{"formula": "hafnium zirconate", "sg": "Pc", "case": "Mg–Si complex (MgHf–SiHf), polar orthorhombic phase, Hf and Zr in alternate (001) planes, charge -2, C1 symmetry, local vibrational mode: the highest of 3, mainly a stretch of O-Si", "xc": "r2SCAN meta-GGA", "remark": "its lab check passed, but had no case like this", "isotope shift of the harmonic wavenumber (³⁰Si in place of ²⁸Si at the defect's Si) [cm-1]": -14.1, "isotope shift of the harmonic wavenumber (¹⁸O in place of ¹⁶O at an O 1.60 Å from the defect's Si) [cm-1]": -25.6}
{"formula": "molybdenite (moly disulfide)", "sg": "P63/mmc", "case": "C–Re complex (CS–ReMo), 2H polytype, at the measured lattice, charge 0, Cs symmetry, local vibrational mode: the 3rd highest of 3", "xc": "r2SCAN meta-GGA", "isotope shift of the harmonic wavenumber (¹³C in place of ¹²C at the defect's C) [cm-1]": -20.8}
{"formula": "CuAu-type GaInAs2", "case": "S–H complex (S_As–H_i), In and Ga in alternate (001) planes (the real alloy is mostly random), charge 0, Cs symmetry, local vibrational mode: the 2nd highest of 5, a bend or wag of H across its bond to Ga", "xc": "r2SCAN meta-GGA", "isotope shift of the harmonic wavenumber (D in place of the defect's H) [cm-1]": -228.3, "harmonic H/D wavenumber ratio (D in place of the defect's H)": 1.409}
{"formula": "4H-carborundum", "case": "pair made of Mg substituting for Si and vanadium substituting for Si, 4H polytype, charge 0, Cs symmetry, local vibrational mode: the highest of 3, mostly of atoms other than the defect's Mg, in a phonon gap", "xc": "r2SCAN meta-GGA", "remark": "its lab check passed, but had no case like this; a nearby empty level may soften the modes too much", "isotope shift of the harmonic wavenumber (²⁶Mg in place of ²⁴Mg at the defect's Mg) [cm-1]": -1.5, "isotope shift of the harmonic wavenumber (¹³C in place of ¹²C at a C 2.06 Å from the defect's Mg) [cm-1]": -13.9}
{"formula": "2H-tungsten(IV) selenide", "sg": "P63/mmc", "case": "Nb–O complex (NbW–OSe), 2H polytype, at the measured lattice, charge -1, Cs symmetry, local vibrational mode: the highest of 5", "xc": "r2SCAN meta-GGA", "isotope shift of the harmonic wavenumber (¹⁸O in place of ¹⁶O at the defect's O) [cm-1]": -27.7}
{"formula": "ferroelectric orthorhombic hafnium(IV) oxide", "case": "C–Sr complex (CO–SrHf), charge -2, at a 4-fold site of O, C1 symmetry, local vibrational mode: the only one, an asymmetric Hf-C-Hf stretch", "xc": "r2SCAN meta-GGA", "remark": "its lab check passed, but had no case like this", "isotope shift of the harmonic wavenumber (¹³C in place of ¹²C at the defect's C) [cm-1]": -30.7}
{"formula": "magnesium monoxide", "sg": "Fm-3m", "case": "N substituting for O (NO), charge +4, Cs symmetry, local vibrational mode: the 4th highest of 4, mainly a stretch of Mg-N", "xc": "r2SCAN meta-GGA", "remark": "its lab check passed, but had no case like this; may lie within the host's longitudinal optical band", "isotope shift of the harmonic wavenumber (¹⁵N in place of ¹⁴N at the defect's N) [cm-1]": -5.7, "isotope shift of the harmonic wavenumber (²⁶Mg in place of ²⁴Mg at a Mg 1.96 Å from the defect's N) [cm-1]": -7.3}
{"formula": "zinc-blende indium monophosphide", "case": "Si–vacancy complex (SiIn–VP), charge 0, Cs symmetry, local vibrational mode: the 6th highest of 6, in a phonon gap", "xc": "r2SCAN meta-GGA", "remark": "its lab check passed, but had no case like this", "isotope shift of the harmonic wavenumber (³⁰Si in place of ²⁸Si at the defect's Si) [cm-1]": -1.8}
{"formula": "diamond-cubic germanium", "sg": "Fd-3m", "case": "B–O complex (B_Ge–O_i), at the measured lattice, charge -1, C1 but nearly Cs symmetry, local vibrational mode: the 2nd highest of 5, shared by the defect's O and B", "xc": "r2SCAN meta-GGA", "isotope shift of the harmonic wavenumber (¹⁰B in place of ¹¹B at the defect's B) [cm-1]": 11.2, "isotope shift of the harmonic wavenumber (¹⁸O in place of ¹⁶O at the defect's O) [cm-1]": -15.3}
{"formula": "zinc-blende boron nitride", "case": "C–vacancy complex (CN–VN), charge +2, Cs symmetry, local vibrational mode: the only one, mainly a stretch of B-C", "xc": "r2SCAN meta-GGA", "remark": "may lie within the host's longitudinal optical band", "isotope shift of the harmonic wavenumber (¹³C in place of ¹²C at the defect's C) [cm-1]": -20.4, "isotope shift of the harmonic wavenumber (¹⁰B in place of ¹¹B at a B 1.48 Å from the defect's C) [cm-1]": 28.8}
{"formula": "bixbyite diindium trioxide", "case": "C–Ti complex (CO–TiIn), charge +2, C1 symmetry, local vibrational mode: the 2nd highest of 2, mainly a stretch of Ti-C", "xc": "r2SCAN meta-GGA", "remark": "its lab check passed, but had no case like this", "isotope shift of the harmonic wavenumber (¹³C in place of ¹²C at the defect's C) [cm-1]": -19.0, "isotope shift of the harmonic wavenumber (⁴⁶Ti in place of ⁴⁸Ti at a Ti 2.00 Å from the defect's C) [cm-1]": 2.4}
{"formula": "α-gallium mononitride", "case": "B–Cd complex (BGa–CdGa), charge -1, C1 symmetry, local vibrational mode: the 7th highest of 7, in a phonon gap", "xc": "r2SCAN meta-GGA", "remark": "its lab check passed, but had no case like this", "isotope shift of the harmonic wavenumber (¹⁰B in place of ¹¹B at the defect's B) [cm-1]": 4.1}
{"formula": "zinc-blende SiGe", "sg": "F-43m", "case": "F–O complex (F_i–O_i), an ordered alloy, charge +1, Cs symmetry, local vibrational mode: the 3rd highest of 5, mainly a stretch of Ge-O", "xc": "r2SCAN meta-GGA", "isotope shift of the harmonic wavenumber (¹⁸O in place of ¹⁶O at the defect's O) [cm-1]": -19.0, "isotope shift of the harmonic wavenumber (³⁰Si in place of ²⁸Si at a Si 1.61 Å from the defect's O) [cm-1]": -5.4}
{"formula": "monoclinic zirconium(IV) oxide", "case": "N–Ti complex (NO–TiZr), charge +4, at a 3-fold site of O, C1 symmetry, local vibrational mode: the 2nd highest of 2, an asymmetric O-N-O stretch", "xc": "r2SCAN meta-GGA", "remark": "its lab check passed, but had no case like this", "isotope shift of the harmonic wavenumber (¹⁵N in place of ¹⁴N at the defect's N) [cm-1]": -18.4, "isotope shift of the harmonic wavenumber (¹⁸O in place of ¹⁶O at an O 1.39 Å from the defect's N) [cm-1]": -11.3}
{"formula": "theta-aluminum(III) oxide", "case": "Hf–H complex (Hf_Al–H_i), charge 0, Cs symmetry, local vibrational mode: the highest of 3", "xc": "r2SCAN meta-GGA", "isotope shift of the harmonic wavenumber (D in place of the defect's H) [cm-1]": -472.1, "harmonic H/D wavenumber ratio (D in place of the defect's H)": 1.385}
{"formula": "w-aluminium nitride", "case": "B–Mg complex (BAl–MgAl), charge +1, Cs symmetry, local vibrational mode: the highest of 2, mainly a stretch of N-B", "xc": "r2SCAN meta-GGA", "isotope shift of the harmonic wavenumber (¹⁰B in place of ¹¹B at the defect's B) [cm-1]": 32.4, "isotope shift of the harmonic wavenumber (¹⁵N in place of ¹⁴N at an N 1.48 Å from the defect's B) [cm-1]": -10.1}